- sulvanite-type copper vanadium telluride [P4̄3m, No. 215], temperature: 300, bands: hse06, carriers: electrons, doping: 19: phonons at Γ and the response to a field (r2SCAN) static relative permittivity supplied to AMSET 10.9, effective polar-optical-phonon (POP) energy 13 meV
- defect chalcopyrite ZnGa2Se4 [I-4], temperature: 300, bands: hse06, carriers: holes, doping: 19: phonons at Γ and the response to a field (r2SCAN) static relative permittivity supplied to AMSET 9.8, effective polar-optical-phonon (POP) energy 29 meV
- orthorhombic Bi2Se3 [Pnma], temperature: 300, bands: hse06, carriers: electrons, doping: 19: phonons at Γ and the response to a field (r2SCAN+D4) static relative permittivity supplied to AMSET 66.5, effective polar-optical-phonon (POP) energy 17 meV
- NbHS2 [R3m]: phonons at Γ and the response to a field (r2SCAN+rVV10) static relative permittivity supplied to AMSET 10.2, effective polar-optical-phonon (POP) energy 51 meV
- sulvanite-type copper niobium sulfide [P4̄3m, No. 215], temperature: 300, bands: hse06, carriers: electrons, doping: 19: phonons at Γ and the response to a field (r2SCAN) static relative permittivity supplied to AMSET 6.4, effective polar-optical-phonon (POP) energy 51 meV
- Pt₂PdS₆ [P2₁/c, No. 14], temperature: 300, bands: hse06, carriers: holes, doping: 19: phonons at Γ and the response to a field (r2SCAN+rVV10) static relative permittivity supplied to AMSET 10.8, effective polar-optical-phonon (POP) energy 27 meV
- AgLuSe₂ [P2₁2₁2₁, No. 19], temperature: 300, bands: hse06, carriers: electrons, doping: 19: phonons at Γ and the response to a field (r2SCAN+rVV10) static relative permittivity supplied to AMSET 16.2, effective polar-optical-phonon (POP) energy 23 meV
- GaZn₄LiO₆ [C222, No. 21], temperature: 300, bands: hse06, carriers: electrons, doping: 19: phonons at Γ and the response to a field (r2SCAN) static relative permittivity supplied to AMSET 8.1, effective polar-optical-phonon (POP) energy 69 meV
- Be₄ZnS₅ [Imm2, No. 44], temperature: 900, bands: hse06, carriers: holes, doping: 19: phonons at Γ and the response to a field (r2SCAN) static relative permittivity supplied to AMSET 7.5, effective polar-optical-phonon (POP) energy 66 meV
- Y₂SiCl₂ [R3̄m, No. 166], temperature: 600, bands: hse06, carriers: electrons, doping: 20: phonons at Γ and the response to a field (r2SCAN+rVV10) static relative permittivity supplied to AMSET 26.3, effective polar-optical-phonon (POP) energy 33 meV
- KNaNb2N4 [I-4], temperature: 300, bands: hse06, carriers: holes, doping: 19: phonons at Γ and the response to a field (r2SCAN) static relative permittivity supplied to AMSET 14.8, effective polar-optical-phonon (POP) energy 56 meV
- AgLuTe₂ [P3m1, No. 156], temperature: 300, bands: hse06, carriers: electrons, doping: 19: phonons at Γ and the response to a field (r2SCAN+rVV10) static relative permittivity supplied to AMSET 15.2, effective polar-optical-phonon (POP) energy 19 meV
- ZnCdGeS₄ [I4̄, No. 82]: phonons at Γ and the response to a field (r2SCAN) static relative permittivity supplied to AMSET 9.0, effective polar-optical-phonon (POP) energy 31 meV
- Ca₂Rb₂TeO₆ [C2/m, No. 12]: phonons at Γ and the response to a field (r2SCAN) static relative permittivity supplied to AMSET 8.0, effective polar-optical-phonon (POP) energy 42 meV
- Au2BrCl [Pmma], temperature: 300, carriers: holes, doping: 19: phonons at Γ and the response to a field (r2SCAN+rVV10) static relative permittivity supplied to AMSET 6.3, effective polar-optical-phonon (POP) energy 15 meV